{"compound": "free-standing α-Al2O3(11-20) slab (corundum, R-3c) with 2 cation layers", "system": "clean slab, indexed to a 4.8 × 4.8 × 13.0 Å bulk cell", "method": "one-shot HSE06 on r2SCAN+rVV10 orbitals and geometries", "remark": "not checked against measurements; it may have no barrier to the lower form; only metastable; the k-mesh can miss a band edge", "ionisation energy (mean of both faces) [eV]": 7.83, "electron affinity (mean of both faces) [eV]": 3.18, "calculated band gap (counting any surface states) [eV]": 4.7}
{"compound": "bare Si0.5Ge0.5(100), with buckled dimers (p(2×2)) versus amorphous SiO2 with 4.1 OH per nm²", "system": "initial uptake of SiH3Cl with no inhibitor, under 10 Pa of precursor", "method": "transition-state theory on HSE06-D3(BJ)//r2SCAN+rVV10 (no better than guessing on published processes)", "remark": "r2SCAN+rVV10 missed its lab check on sticking probabilities; first steps on ideal surfaces, not a film's selectivity; one patch of a glass that a learned potential made; the limits are for a further step that takes 1 s or no time; the slab has a lower form; this approach missed its lab check on selectivity; uptake on bare SiGe may be too low", "lower limit of log10 of the uptake rate on bare SiGe over that on SiO2 (400 °C)": 6.2, "lower limit of log10 of the uptake rate on bare SiGe over that on SiO2 (500 °C)": 4.1, "lower limit of log10 of the uptake rate on bare SiGe over that on SiO2 (600 °C)": 2.3, "upper limit of log10 of the uptake rate on bare SiGe over that on SiO2 (400 °C)": 8.1, "upper limit of log10 of the uptake rate on bare SiGe over that on SiO2 (500 °C)": 7.5, "upper limit of log10 of the uptake rate on bare SiGe over that on SiO2 (600 °C)": 7.0}
{"compound": "anation of aqueous [SiF4(H2O)2] by F⁻ to give [SiF5(H2O)]⁻ and H2O", "method": "DLPNO-CCSD(T)/CBS//B3LYP-D4 plus ωB97M-V/SMD solvation with no outer waters", "remark": "the same calculation in ωB97M-V/SMD missed its lab check; the method's mean absolute error on like measurements is 9.5 log units", "log10 of the binding constant at 25 °C": 23.1}
{"compound": "electron-attachment-induced cleavage of vapor-phase CBr2 into neutral CBr and the atomic bromine anion", "method": "r2SCAN-D4//ωB97X-D3(BJ)", "remark": "not checked against measurements", "thermochemical threshold energy at 0 K [eV]": -0.55}
{"compound": "p(2×1)-O/Mo(110) (0.5 ML, threefold hollow)", "system": "F atom (bonded to 3 Mo of the surface; one of 2 alike) of reacted F2 (split into 2 × F (on Mo)), 0.89 nm⁻² coverage", "method": "r2SCAN on r2SCAN+rVV10 geometries", "remark": "other products may be lower", "Bader charge of F (ground state) [e]": -0.71, "Bader charge of F (with the core hole, counting its charge) [e]": -0.06, "adsorbate's gain of Bader electrons with the core hole (which overstates the charge transfer)": 0.35}
{"compound": "coincidence interface of B20 CoSi(001) with N-terminated TiN(111)", "system": "coincidence-site match of 6:15 surface cells, θ = 0°, TiN strain 1.5%, -2.4%", "method": "RPBE", "remark": "the same calculation in r2SCAN missed its lab check; an idealized interface; the interface was relaxed in a higher electronic state; its electronic or magnetic state is unsure", "work of adhesion [J/m²]": 1.13, "work of separation (each face keeping its interfacial atoms) [J/m²]": 1.13}
{"compound": "monolayer MoS2, after replacing 1.4 S per nm² by F", "system": "reaction S(surface) + 1/2 F2(g) → F(surface) + 1/2 S2(g), 1.40 nm² cell", "method": "RPBE//r2SCAN+rVV10", "remark": "not checked against measurements", "mean reaction energy (from zero up to this coverage) [eV]": 0.01}
{"compound": "substitutional O at a top-layer Si site of the Si-terminated IrSi(011) surface", "system": "axis convention b < a < c, O relaxes away from the substitutional site", "method": "rev-vdW-DF2", "remark": "this method missed its lab check on pure metals; a whole plane shifted sideways, so it may depend on the slab's size", "substitution energy (O taken from gaseous H2O minus H2, Si returned to solid Si) [eV]": 2.92, "segregation energy (from the like site 4.5 Å deep, negative if this site is favored) [eV]": -1.83}
{"compound": "Si-doped InGaZnO4 (R3m, 6.25% of In sites, 7.7×10²⁰ cm⁻³)", "system": "gallium and zinc occupying different crystal layers, neutral dopant superlattice, r2SCAN cell parameters of the undoped host, SOC excluded", "method": "LAK on r2SCAN geometries", "remark": "the same calculation in HSE06 missed its lab check", "calculated change in the band gap on doping (between the host-like band edges) [eV]": -0.079}
{"compound": "oxygen vacancy in amorphous In–Ga–Zn–O (In:Ga:Zn = 5:1:3)", "system": "realization no. 1 of the 168-atom cell", "method": "HSE06 (relaxed in HSE06)", "remark": "a learned potential made the glass; not checked against measurements; the RPA puts such levels lower in energy; corrected for the glass's own relaxation", "transition level below conduction band (+2/0, between each charge's most stable site) [eV]": -0.39}
{"compound": "C6H6 adsorbed on Al-terminated Al3Ti(110)", "method": "optB88-vdW//rev-vdW-DF2", "remark": "the same calculation in rev-vdW-DF2 missed its lab check on binding energies", "harmonic free energy of adsorption at 10 Pa (200 °C) [eV]": 0.52, "harmonic free energy of adsorption at 10 Pa (300 °C) [eV]": 0.73, "harmonic free energy of adsorption at 10 Pa (400 °C) [eV]": 0.95}
{"compound": "the gas-phase dissociative ionization e⁻ + ZrOF → ZrF⁺ + O + 2 e⁻", "method": "ωB97M-V//ωB97X-D3(BJ)", "remark": "not checked against measurements", "thermochemical threshold energy at 0 K [eV]": 14.29}
{"compound": "amorphous InGaZnO4 (cooled at 270 K/ps)", "system": "O atom (of those within 4 Å) whose 1s level changes most at an O vacancy holding one H (charge +1)", "method": "HSE06 on r2SCAN geometries", "remark": "such values missed their lab check; a learned potential made the glass; some sites include a lasting rearrangement of the glass", "size of the quadrupole coupling C_Q of ¹⁷O (mean over the 3 sites where it's bonded to 2 In, 1 Ga and 1 Zn) [MHz]": 2.97}
{"compound": "a single Cu adatom on bare θ-TaN(0001), ending in Ta", "method": "transition-state theory on r2SCAN+rVV10 with rev-vdW-DF2's prefactor", "remark": "this method missed its lab check on barriers; the slab's magnetism may be an artefact", "rate per path of hopping in the easiest direction (25 °C) [s⁻¹]": 1.8e+09, "rate per path of hopping in the easiest direction (100 °C) [s⁻¹]": 7.4e+09, "rate per path of hopping in the easiest direction (250 °C) [s⁻¹]": 3.7e+10, "rate per path of hopping in the easiest direction (400 °C) [s⁻¹]": 9e+10}
{"compound": "bare TiN(100)", "system": "surface Ti atom (bonded to 5 N, and to N of the adsorbate; level with the adsorbate-free surface's top heavy atom; one of 3 alike) beside adsorbed atomic N, coverage 0.86 per nm²", "method": "RPBE ΔSCF on r2SCAN+rVV10 geometries", "remark": "its lab check passed, but had no case like this; a bond of the surface opens", "core-level Ti 2p3/2 binding-energy shift (relative to the substrate's own line) [eV]": 0.14}
{"compound": "Si(100)-(2×1), with one H on each dimer atom", "system": "reaction Si-H* + HfCl4 → Si-Cl* + HfHCl3, 1.18 nm² cell", "method": "r2SCAN+rVV10", "length of the new Si-Cl bond in the product [Å]": 2.08}
{"compound": "the gas-phase abstraction Ir(acac)(CO)2 + H → Ir(CH3C(O)CHC(CH2)O)(CO)2 + H2", "system": "acac: acetylacetonate", "method": "transition-state theory with Eckart tunneling on ωB97M-V//ωB97X-D3(BJ)", "remark": "not checked against measurements", "log10 of the rate constant in cm³ molecule⁻¹ s⁻¹ (100 °C, high-pressure limit)": -14.6, "log10 of the rate constant in cm³ molecule⁻¹ s⁻¹ (200 °C, high-pressure limit)": -13.8, "log10 of the rate constant in cm³ molecule⁻¹ s⁻¹ (300 °C, high-pressure limit)": -13.2, "log10 of the rate constant in cm³ molecule⁻¹ s⁻¹ (400 °C, high-pressure limit)": -12.7}
{"compound": "chlorine incorporated in place of oxygen in an amorphous In-Ga-O network (In-to-Ga ratio of 2 to 1)", "system": "mean over sites, EF = E_CBM, vs. ½Cl2 and ½O2", "method": "r²SCAN", "remark": "a learned potential made the glass; not checked against measurements; some sites trap no further electrons", "formation energy (charge +1) [eV]": 1.73}
{"compound": "unsupported 5-cation-layer (111) slab cleaved from ferroelectric o-HfO2 (Pca21)", "system": "spontaneous polarization along c, positive termination gains 1 Cl⁻ and negative termination gains 1 H⁺, both per 45 Å²", "method": "one-shot HSE06 on r2SCAN+rVV10 orbitals and geometries", "remark": "not checked against measurements", "surface energy (mean of both faces, relative to the crystal and free HCl at 0 K) [J/m2]": 0.9, "energy relative to the bulk monoclinic (P21/c) phase and free HCl at 0 K [meV per cation]": 328.0, "energy of the crystal that it was cut from relative to the bulk monoclinic (P21/c) phase [meV per cation]": 71.9, "energy change from the bare film (per pair of charges put on the faces, taking up HCl, negative if favorable) [eV]": -2.484}
{"compound": "anosovite-type tritantalum pentanitride", "system": "point defect Ti_i", "method": "DD-RSH-CAM", "remark": "a lower state may be missing; less sure for a partly filled d or f shell; this method missed its lab check", "transition level above valence band (+4/+3) [eV]": 1.39, "transition level below conduction band (+4/+3) [eV]": 0.91, "transition level above valence band (+3/+2) [eV]": 1.76, "transition level below conduction band (+3/+2) [eV]": 0.54}
{"compound": "amorphous phase of In-Ga-Zn-O with 2:1:2 cation stoichiometry", "system": "In atom (with a share of the trapped electrons; neighbours O at 2.10, 2.23, 2.36 and 2.37 Å; nearest metal Zn at 2.81 Å; 5.36 Å from the defect) at interstitial H (charge -1; as a hydroxyl; nearest metals Ga at 2.5 Å, Ga at 2.6 Å, Zn at 2.7 Å, Zn at 2.7 Å and Zn at 3.0 Å)", "method": "LAK ΔSCF on r2SCAN geometries", "remark": "not checked against measurements; a learned potential made the glass; it may ionize in a larger cell; metals trap two of the electrons, and in HSE06 such forms are almost never as stable as charge +1; includes a lasting rearrangement of the glass; without the cell's charged background, about 0.2 eV higher per unit of positive charge", "core-level In 3d binding-energy shift (relative to its element's mean in the defect-free film) [eV]": -0.57}
{"compound": "free pair of neutral phosphorus and chromium atoms", "system": "lowest-energy state found, ratio of the interatomic potential to the unscreened nuclear repulsion", "method": "scalar-relativistic r2SCAN", "remark": "not checked against measurements", "screening function (0.5 Å apart)": 0.0735, "screening function (0.6 Å apart)": 0.0521, "screening function (0.7 Å apart)": 0.0381, "screening function (0.8 Å apart)": 0.0267, "screening function (0.9 Å apart)": 0.0180, "screening function (1 Å apart)": 0.0123}
{"compound": "PH2(SiH3)⁺(g) → PH(SiH3)⁺(g, rearranged) + H(g)", "method": "ωB97M-V//ωB97X-D3(BJ)", "remark": "not checked against measurements", "dissociation energy at 0 K [eV]": 2.11}
{"compound": "Ta2AlC", "space_group": "#194", "system": "interstitial H (H_i) diffusion, highest saddle point for diffusion in the (001) plane, H coordinated by 2 Al and 1 Ta", "method": "r²SCAN", "vibrational energy ħω of H in the fixed host (lower of two modes across the path) [meV]": 151, "vibrational energy ħω of H in the fixed host (higher of two modes across the path) [meV]": 192}
{"compound": "the reaction Ru(CH2C(CH)CH2)* → Ru* + CH2C(CH)CH2* on Ru(10-15)", "method": "optB88-vdW//rev-vdW-DF2", "remark": "the same calculation in rev-vdW-DF2 missed its lab check; the barrier may be too low, as DFT didn't follow the whole path", "activation barrier from the adsorbed reactant [eV]": 0.61}
{"compound": "organosilicate glass (SiCOH) with CH3/Si = 2/3 (Si27C18O45H54 model)", "system": "reaction Si-CH3 + HCl → Si-Cl + CH4 of one molecule with one Si-CH3 bond, attack at the Si of one SiO3C1 unit, 1.85 Å bond picked for low final-state energy, leaving C attached to 3 H and 1 Si at 111°, 111° and 111° to this bond", "method": "r2SCAN+rVV10", "remark": "the glass is a bond-switching model", "zero-point correction to the energy of the molecule beside the bond before it reacts (relative to the free gas and the empty glass) [eV]": 0.06, "zero-point correction to the transition-state energy (relative to the free gas and the empty glass) [eV]": 0.06, "zero-point correction to the reaction energy (from the free gas and the empty glass, with the by-product removed to the gas) [eV]": 0.08}
{"compound": "coherent epitaxial Pt film on Fe(100)", "system": "2 monolayers", "method": "r2SCAN+rVV10", "work function [eV]": 5.84, "shortest distance from the first layer to substrate Fe [Å]": 2.56, "Bader charge per atom of the first layer [e]": -0.38, "magnitude of the top layer's Hirshfeld spin moment per atom [μB]": 0.12, "top layer's d-band centre relative to the Fermi level [eV]": -1.81}
{"compound": "gas-phase reaction AsMe2(NHMe) → AsMe2 + NHMe", "method": "a collision-limit estimate on r2SCAN-D4//PBE0-D3(BJ)", "remark": "not checked against measurements", "log10 of an upper bound on the high-pressure rate constant in s⁻¹ (200 °C)": -7.2, "log10 of an upper bound on the high-pressure rate constant in s⁻¹ (300 °C)": -2.6, "log10 of an upper bound on the high-pressure rate constant in s⁻¹ (400 °C)": 0.6}
{"compound": "low quartz (silicon(IV) oxide)", "system": "point defect N_O, total magnetic moment 2 μB for q = +1 and 1 μB for q = 0", "method": "DD-r2SCAN", "remark": "such values missed their lab check", "relaxation energy (charge +1, from the geometry of charge 0) [eV]": 1.60, "Huang Rhys factor (charge +1, from the geometry of charge 0)": 31, "effective phonon energy (charge +1, along the +1/0 configuration coordinate) [meV]": 45, "relaxation energy (charge 0, from the geometry of charge +1) [eV]": 1.74, "Huang Rhys factor (charge 0, from the geometry of charge +1)": 31, "effective phonon energy (charge 0, along the +1/0 configuration coordinate) [meV]": 50}
{"compound": "layer of adsorbed SiH3 on Si-terminated HfSi(210) (lattice parameters b < c < a)", "system": "1.07 nm² surface supercell", "method": "RPBE//rev-vdW-DF2", "remark": "not checked against measurements", "mean formation energy per adsorbate (0.9 per nm², against SiH4(g) and H2(g)) [eV]": -0.44, "mean formation energy per adsorbate (1.9 per nm², against SiH4(g) and H2(g)) [eV]": -0.44, "mean formation energy per adsorbate (2.8 per nm², against SiH4(g) and H2(g)) [eV]": -0.42, "mean formation energy per adsorbate (3.7 per nm², against SiH4(g) and H2(g)) [eV]": -0.42, "mean formation energy per adsorbate (4.7 per nm², against SiH4(g) and H2(g)) [eV]": -0.30, "mean formation energy per adsorbate (5.6 per nm², against SiH4(g) and H2(g)) [eV]": -0.23}
{"compound": "splitting of CoH(PF3)3* into CoH(PF3)2* + PF3* on the mixed cobalt/silicon-terminated CoSi(100) surface", "method": "RPBE//rev-vdW-DF2", "activation barrier from the adsorbed reactant [eV]": 0.35}
{"compound": "4H-SiC", "space_group": "P63mc", "system": "In on C's site, on the 2b site with 4 Si neighbours at a mean 1.88 Å", "method": "HSE06", "distance from the In atom to its nearest neighbour, Si (charge +4) [Å]": 2.38, "displacement of the In atom from the lattice site (charge +4) [Å]": 0.11, "distance from the In atom to its nearest neighbour, Si (charge +3) [Å]": 2.37, "displacement of the In atom from the lattice site (charge +3) [Å]": 0.08, "distance from the In atom to its nearest neighbour, Si (charge +2) [Å]": 2.36, "displacement of the In atom from the lattice site (charge +2) [Å]": 0.02}